Computed values

[r2SCAN on r2SCAN+rVV10 geometries] a free-standing (001) film of 6 cation layers cut from polar orthorhombic (Pca21) HfO2, polar axis c, with 1 × (O replaced by 2 Cl) on each face per 26 Å² cell, faces named by its polarization as cut (remark: not checked against measurements; the film left that phase as it relaxed, and what it became depends on the search; rough, as the bare film leaves this phase): reaction energy relative to the bare film per O replaced by 2 Cl, consuming HCl and releasing H₂O (negative if favorable) = -0.616 eV
[r2SCAN on r2SCAN+rVV10 geometries] freestanding ZrO₂ membrane with (001) faces and 6 cation layers, derived from the polar oIII polymorph (Pca2_1), polar axis [001], substitutions of 2 F for one O, 1 per side per 27 Å², surfaces named by the polarization before relaxation (remark: not checked against measurements; the film left that phase as it relaxed, and what it became depends on the search; rough, as the bare film leaves this phase): reaction energy relative to the bare film per O replaced by 2 F, consuming HF and releasing H₂O (negative if favorable) = -3.078 eV